1. CsNa2SbSe4 (space group I-42m): mBEEF volume 35.1 Å³/atom
2. ZrTi₆C₂N₅ (space group Cm): PBEsol volume 9.9 Å³/atom
3. magnesium cyanamide (MgCN₂) (space group R3̄m), ε_[0001] = -2%, uniaxial: vdW-DF-cx volume 11.0 Å³/atom
4. ordered Sn₀.₄Ge₀.₆S₀.₂Se₀.₈ (space group R3m), (101̄0)-plane biaxial strain: -1.2%: HSE06 volume 24.1 Å³/atom
5. ordered Al₂Sn₀.₅Si₀.₅Te (space group I4̄), (001)-plane biaxial strain: +1%: r2SCAN volume 28.6 Å³/atom
6. Ti₂CuAl₂ (space group R3m), ε_[0001] = -2%, uniaxial: PET-OMAD-S (machine-learned potential) volume 15.3 Å³/atom
7. Mg₄Sc₅Ni (space group P4/mmm), ε_[001] = +2%, uniaxial: vdW-DF-C09 volume 21.4 Å³/atom
8. Ta₂Nb₂C₅ (space group Cm), (001)-plane biaxial strain: +2.4%: PBEsol volume 12.2 Å³/atom